Computed values

We ran DFT (r2SCAN) on Zn3Sc2N4 [P63/mmc] and found that its mass density is 5.54 g cm⁻³, its decomposition energy ΔEd (compound minus competing phases) is 7 meV/atom and its cohesive energy is 4.49 eV/atom.

We ran DFT (r2SCAN) on BaHf15O31 [P1] and found that its magnetization M is 0.00 μ_B/atom.

When the (010) surface of Na7Be8MnSiO4(AsO4)7 [P1] is calculated with DFT (r2SCAN), the γ_surf is 0.71 J m-2.

When the (11-22) surface of alpha-Zr [P63/mmc] is calculated with DFT (r2SCAN), the γ_surf is 1.88 J m-2. In experiments on Zr (α (hcp), P63/mmc), the mean surface energy is 1.9 J/m².

We ran DFT (r2SCAN) on WGa2 [Cmcm] and found that its ΔHf is 0.05 eV/atom.

We ran DFT (r2SCAN) on Sm3NiAlO7 [P63] and found that its atomic volume is 12.7 Å3/atom.

When Tl2Rh2O7 [Fd-3m] is calculated with DFT (r2SCAN), the atomic volume is 11.9 Å3/atom.

When VReSi4 [P21/m] is calculated with DFT (r2SCAN), the shear modulus of elasticity is 159 GPa and the modulus of elasticity is 378 GPa.

When LiSm2Ni2 [P4/mbm] is calculated with DFT-PBEsol (remark: 4f moments left out), the magnetization M is 0.00 μ_B/atom.

When AgAlF8 [C2/m] (no spin) is calculated with r²SCAN+rVV10, the theoretical energy gap is 1.06 eV.

We ran DFT (r2SCAN) on Bi7As9O24 [P1] and found that its atomic volume is 15.8 Å3/atom.

We ran DFT (r2SCAN) on Na2NbO2(AsO4) [C2/c] and found that its bulk modulus K is 63 GPa.

We ran r²SCAN+rVV10 on Pb15GdPS15 [I4mm] and found that its mass density is 7.50 g cm⁻³, its decomposition energy ΔEd (compound minus competing phases) is 8 meV/atom and its cohesive energy is 3.87 eV/atom.

When a neutral Te-site vacancy (V_Te) in SrGeTe2 [R-3m] is calculated with r²SCAN+rVV10, the total magnetic moment difference (cell with one vacancy minus perfect cell) is 0.00 Bohr magnetons.

We ran r²SCAN+rVV10 on CaCdTe2 [R-3m] and found that its magnetization M is 0.00 μ_B/atom.

When Ni12Au2HgSn5 [Fmm2] is calculated with r²SCAN+rVV10, the atomic volume is 14.2 Å3/atom.

When Cu2BeSiSe2S2 [C2] is calculated with hybrid DFT (HSE06), the theoretical minimum vertical gap between the valence and conduction bands is 2.79 eV, the theoretical band gap including spin-orbit coupling is 2.77 eV and the decomposition energy ΔEd (compound minus competing phases) is 13 meV/atom.

We ran r²SCAN+rVV10 on AgHgSI [P212121] and found that its shear modulus of elasticity is 7 GPa and its modulus of elasticity is 20 GPa.

When CsGaTe2 [C2/c] is calculated with r²SCAN+rVV10, the atomic volume is 39.6 Å3/atom.

When the (0001) surface of Ge3Si [P3m1] is calculated with r²SCAN+rVV10 (remark: may be polar), the γ_surf is 1.56 J m-2.

We ran DFT (r2SCAN) on Ni11Ge3Si3 [P-62m] and found that its ΔHf is -0.36 eV/atom.

When the (001) surface of WNiPt [Pnma] (no spin) is calculated with DFT (r2SCAN), the workfunction is 5.31 eV.

When ZnGeO3 [Pnma] is calculated with DFT (r2SCAN), the magnetization M is 0.00 μ_B/atom.

When NiFe2Si2O8 [P21/c] is calculated with r²SCAN+U, the bulk modulus K is 135 GPa.

When the (0001) surface of μ-phase Ta7Fe6 is calculated with DFT (r2SCAN), the γ_surf is 2.81 J m-2.

We ran hybrid DFT (HSE06) on Cd(ClO4)2 [Pa-3] (carriers: electrons) and found that its HSE06 electron effective mass along the lightest direction is 0.49 m0, its HSE06 conduction-band effective mass in the heavy-mass direction is 0.49 m0, its assured electron density-of-states effective mass (HSE06) is 0.48 m0, its HSE06 Fermi surface complexity factor for electrons is 1, its assured Nv*K* for electrons (HSE06) is 1 and its min[E_CB2(k) − E_CB1(k)] for k near the CBM (HSE06) is 1.96 eV.

We ran r²SCAN+D4 on WTe2S2O15 [P-1] and found that its magnetization M is 0.00 μ_B/atom.

When Sr4Ta6O19 [I23] is calculated with r²SCAN+rVV10, the atomic volume is 14.3 Å3/atom.

We ran r²SCAN+D4 on Ti2Nb4N3Cl5F [Cm] and found that its magnetization M is 0.00 μ_B/atom.

When the (010) surface of CaAgAsO4 [Cmcm] is calculated with DFT (r2SCAN), the γ_surf is 0.71 J m-2.

We ran hybrid DFT (HSE06) on Ca2LaYGa2O8 [Pmc21] and found that its theoretical energy gap is 5.64 eV.

When Y3MoO6 [R-3] is calculated with r²SCAN+U, the magnetization M is 0.00 μ_B/atom.